Simulation summary

Na₂ZnTiO₄ [C222₁] | r2SCAN | mean atomic volume 14.0 A^3/atom
Li₆AlSi [R-3m] | PBE | mean atomic volume 15.5 A^3/atom
AgMn₂BS₄ [Pmn2₁] | r2SCAN | mean atomic volume 18.8 A^3/atom
FeCo₃ [Immm] | r2SCAN | largest local moment 3.01 μB | magnetization 2.24 T | Fermi-level spin polarization magnitude 64 % | ferromagnetic stabilization energy relative to the lowest competing magnetic order 329 meV per magnetic atom
Pa2Mo2O11 [R-3m] | r2SCAN | mass density 4.35 g/cm³ | energy relative to competing phases 14 meV per atom
Nb₄Se [P4₂/m] | r2SCAN | mass density 8.03 g/cm³ | energy relative to competing phases 5 meV per atom | cohesion energy 6.02 eV atom⁻¹ | D(EF) 0.71 per eV per atom
LiNiCoO₄ [P4₁22] | r2SCAN+U | mass density 4.99 g/cm³
FeAlO₂(OH)₂ [Fdd2] | r2SCAN+U | heat of formation -1.98 eV atom⁻¹
K₂Ni₃O₄ [Fddd] | r2SCAN+rVV10 | mean atomic volume 13.8 A^3/atom
TiGe₂O₆ [C2] | HSE06 | net spin moment 0.00 μB per atom
ScPdZnSi2 [I-4m2] | r2SCAN | mass density 5.75 g/cm³ | energy relative to competing phases 12 meV per atom | cohesion energy 4.44 eV atom⁻¹ | D(EF) 0.22 per eV per atom
Hf₂Ta₃C₅ [I4/mmm] | r2SCAN | mass density 13.76 g/cm³ | energy relative to competing phases 22 meV per atom | cohesion energy 8.33 eV atom⁻¹ | D(EF) 0.27 per eV per atom